formula; symmetry; functional; remark; energy of mixing from Ca2Bi3 and Sr2Bi3 in the Immm structure [meV/atom]
monoclinic SrCaBi3; C2/c, No. 15; rev-vdW-DF2; doubtful: it includes the strain energy of another functional's geometry; 9.334